DFT results

| compound | case | theory | remark | result |
|---|---|---|---|---|
| reaction Mo((CH3)3CN)Cl* → MoCl* + (CH3)3CN* on Mo(110) | - | harmonic transition-state theory on rev-vdW-DF2 | this method missed its lab check on barriers; the saddle is mainly another motion than the bond's breaking | decadic logarithm of the forward rate coefficient in s⁻¹ at 200 °C 5.9; decadic logarithm of the forward rate coefficient in s⁻¹ at 300 °C 7.0; decadic logarithm of the forward rate coefficient in s⁻¹ at 400 °C 7.8; 300 °C reverse rate constant per site at unit coverages, log10(k/s⁻¹) 6.1 |
| surface dissociation step C2H2* + * → CHC* + H* on Si/Ti-terminated Ti5Si3(0001) | - | harmonic transition-state theory on r2SCAN+rVV10//rev-vdW-DF2 | the same calculation in rev-vdW-DF2 missed its lab check on barriers; run without spin, with rev-vdW-DF2's change with spin added; the program warned about an electronic state; the barrier may be too low, as DFT didn't follow the whole path | decadic logarithm of the forward rate coefficient in s⁻¹ at 200 °C 2.6; decadic logarithm of the forward rate coefficient in s⁻¹ at 300 °C 4.4; decadic logarithm of the forward rate coefficient in s⁻¹ at 400 °C 5.7; 300 °C reverse rate constant per site at unit coverages, log10(k/s⁻¹) -2.2; log10 of the reaction probability per gas-surface collision at 300 °C 0.0 |
| elementary step SiHOCH(CH2N(CH3)2)(CH3)* → SiH* + dmap* over Cu(111) | dmap: 1-dimethylamino-2-propoxide | harmonic transition-state theory on r2SCAN+rVV10//rev-vdW-DF2 | the same calculation in rev-vdW-DF2 missed its lab check on barriers | decadic logarithm of the forward rate coefficient in s⁻¹ at 200 °C 1.5; decadic logarithm of the forward rate coefficient in s⁻¹ at 300 °C 3.4; decadic logarithm of the forward rate coefficient in s⁻¹ at 400 °C 4.8; 300 °C reverse rate constant per site at unit coverages, log10(k/s⁻¹) 7.6 |
| loss of H from the side group of cyclo[C(C(CH)(CH3))CCHC(CH3)(O)CHCH]* to the surface, giving cyclo[C(C(C)(CH3))CCHC(CH3)(O)CHCH]* + H*, on Ru(10-11) | - | harmonic transition-state theory on r2SCAN+rVV10//rev-vdW-DF2 | the same calculation in rev-vdW-DF2 missed its lab check on barriers | decadic logarithm of the forward rate coefficient in s⁻¹ at 200 °C 8.3; decadic logarithm of the forward rate coefficient in s⁻¹ at 300 °C 9.2; decadic logarithm of the forward rate coefficient in s⁻¹ at 400 °C 9.8; 300 °C reverse rate constant per site at unit coverages, log10(k/s⁻¹) 5.6 |
| dissociation of adsorbed SiH3 into SiH2* and H* on Si-terminated Mo5Si3(110) | - | harmonic transition-state theory on RPBE//rev-vdW-DF2 | - | decadic logarithm of the forward rate coefficient in s⁻¹ at 200 °C 7.4; decadic logarithm of the forward rate coefficient in s⁻¹ at 300 °C 8.3; decadic logarithm of the forward rate coefficient in s⁻¹ at 400 °C 9.0; 300 °C reverse rate constant per site at unit coverages, log10(k/s⁻¹) 8.0 |
| reaction Mo(N(CH3)2)2(NH2)* → Mo(N(CH3)2)(NH2)* + N(CH3)2* on Mo/N-terminated β-Mo2N(001) | - | harmonic transition-state theory on RPBE//rev-vdW-DF2 | - | decadic logarithm of the forward rate coefficient in s⁻¹ at 200 °C -1.3; decadic logarithm of the forward rate coefficient in s⁻¹ at 300 °C 0.9; decadic logarithm of the forward rate coefficient in s⁻¹ at 400 °C 2.4; 300 °C reverse rate constant per site at unit coverages, log10(k/s⁻¹) 3.9 |
| step HCOOH* + Cl* → HCOO* + HCl* on Rh(111) with a preadsorbed Cl coverage of 6.0 nm⁻² | 1.01 nm² cell | harmonic transition-state theory on RPBE//rev-vdW-DF2 | - | 200 °C forward rate constant per site at unit coverages, log10(k/s⁻¹) 2.6; 300 °C forward rate constant per site at unit coverages, log10(k/s⁻¹) 4.3; 400 °C forward rate constant per site at unit coverages, log10(k/s⁻¹) 5.6; 300 °C reverse rate constant per site at unit coverages, log10(k/s⁻¹) 8.3 |
| Ta(N(CH3)2)5 → Ta(N(CH3)2)4 + N(CH3)2 (all species adsorbed, TaSi2(10-12), Si termination) | - | harmonic transition-state theory on r2SCAN+rVV10//rev-vdW-DF2 | the same calculation in rev-vdW-DF2 missed its lab check on barriers | decadic logarithm of the forward rate coefficient in s⁻¹ at 200 °C 5.5; decadic logarithm of the forward rate coefficient in s⁻¹ at 300 °C 6.3; decadic logarithm of the forward rate coefficient in s⁻¹ at 400 °C 6.9; 300 °C reverse rate constant per site at unit coverages, log10(k/s⁻¹) -9.9; log10 of the reaction probability per gas-surface collision at 300 °C -3.6 |
| the reaction Al(CH3)3* → Al(CH3)2* + CH3* on Al/Sc-terminated Al3Sc(111) precovered with 8.6 Cl per nm² | 1.16 nm² cell | harmonic transition-state theory on rev-vdW-DF2 | this method missed its lab check on clean surfaces' barriers; may be too fast, as any rise to the separated fragments isn't counted | decadic logarithm of the forward rate coefficient in s⁻¹ at 200 °C -1.3; decadic logarithm of the forward rate coefficient in s⁻¹ at 300 °C 0.8; decadic logarithm of the forward rate coefficient in s⁻¹ at 400 °C 2.2; log10 γ (reaction probability per gas-phase collision with the surface, no blocking by the layer, 300 °C) -12.1 |
| reaction Ir(Cp)* + O* → Ir* + cyclo[CH(O)CHCHCHCH]* on Ir(211) | - | harmonic transition-state theory on RPBE//rev-vdW-DF2 | the saddle is only one stage's, and another may be higher; a much lower path may exist; DFT didn't follow the whole path | 200 °C forward rate constant per site at unit coverages, log10(k/s⁻¹) -13.4; 300 °C forward rate constant per site at unit coverages, log10(k/s⁻¹) -8.8; 400 °C forward rate constant per site at unit coverages, log10(k/s⁻¹) -5.6; 300 °C reverse rate constant per site at unit coverages, log10(k/s⁻¹) 0.9 |
| splitting of Nb(CH3O)5* into Nb(CH3O)4* and CH3O* on the NbSi2(10-12) surface with silicon as the outermost layer | - | harmonic transition-state theory on r2SCAN+rVV10//rev-vdW-DF2 | the same calculation in rev-vdW-DF2 missed its lab check on barriers; the saddle has no imaginary mode on a rigid slab | decadic logarithm of the forward rate coefficient in s⁻¹ at 200 °C 12.1; decadic logarithm of the forward rate coefficient in s⁻¹ at 300 °C 12.3; decadic logarithm of the forward rate coefficient in s⁻¹ at 400 °C 12.4; 300 °C reverse rate constant per site at unit coverages, log10(k/s⁻¹) 7.0; log10 of the reaction probability per gas-surface collision at 300 °C 0.0 |
| reaction acac* + HI* → Hacac* + I* on Ni(111) | Hacac: acetylacetone (enol), acac: acetylacetonate | harmonic transition-state theory on rev-vdW-DF2 | this method missed its lab check on barriers | 200 °C forward rate constant per site at unit coverages, log10(k/s⁻¹) 11.9; 300 °C forward rate constant per site at unit coverages, log10(k/s⁻¹) 12.0; 400 °C forward rate constant per site at unit coverages, log10(k/s⁻¹) 12.1; 300 °C reverse rate constant per site at unit coverages, log10(k/s⁻¹) 0.1 |
| reaction C2* → 2 C* on Si-terminated C54-TiSi2(111) | - | harmonic transition-state theory on RPBE//rev-vdW-DF2 | - | decadic logarithm of the forward rate coefficient in s⁻¹ at 200 °C 1.8; decadic logarithm of the forward rate coefficient in s⁻¹ at 300 °C 3.7; decadic logarithm of the forward rate coefficient in s⁻¹ at 400 °C 5.1 |
| reaction MoO2Br2* + Si* → MoO2Br* + SiBr* on Si-terminated tetragonal MoSi2(112) precovered with 12.1 O per nm² | 1.24 nm² cell | harmonic transition-state theory on optB88-vdW//rev-vdW-DF2 | the same calculation in rev-vdW-DF2 missed its lab check on clean surfaces' barriers; the surface itself rearranges; the layer rearranges into a higher form than its reference, and a lower one may exist; it may split as it lands; the layer has a lower arrangement that the search missed; the barrier may be too high, as the path starts above the reactants' lowest state; the saddle has no imaginary mode on a rigid slab; may include a further rebuilding of the surface | 200 °C forward rate constant per site at unit coverages, log10(k/s⁻¹) -19.8; 300 °C forward rate constant per site at unit coverages, log10(k/s⁻¹) -14.5; 400 °C forward rate constant per site at unit coverages, log10(k/s⁻¹) -10.8 |
| reaction cyclo[C(CH2CH3)CH2CH2CHCH]* → EtCpH* + H* on Al/Ir-terminated IrAl(110) | EtCpH: 1-ethylcyclopentadiene | harmonic transition-state theory on rev-vdW-DF2 | this method missed its lab check on barriers; the barrier may be too low, as DFT didn't follow the whole path | decadic logarithm of the forward rate coefficient in s⁻¹ at 200 °C 7.6; decadic logarithm of the forward rate coefficient in s⁻¹ at 300 °C 8.6; decadic logarithm of the forward rate coefficient in s⁻¹ at 400 °C 9.2; 300 °C reverse rate constant per site at unit coverages, log10(k/s⁻¹) 1.4 |
| reaction SiH4* → SiH3* + H* on Ni/Si-terminated NiSi(111) precovered with 1.9 acac per nm² | 1.54 nm² cell, acac: acetylacetonate | harmonic transition-state theory on optB88-vdW//rev-vdW-DF2 | the same calculation in rev-vdW-DF2 missed its lab check on clean surfaces' barriers | decadic logarithm of the forward rate coefficient in s⁻¹ at 200 °C 8.7; decadic logarithm of the forward rate coefficient in s⁻¹ at 300 °C 9.2; decadic logarithm of the forward rate coefficient in s⁻¹ at 400 °C 9.5; 300 °C reverse rate constant per site at unit coverages, log10(k/s⁻¹) 1.9; log10 γ (reaction probability per gas-phase collision with the surface, no blocking by the layer, 300 °C) -1.8 |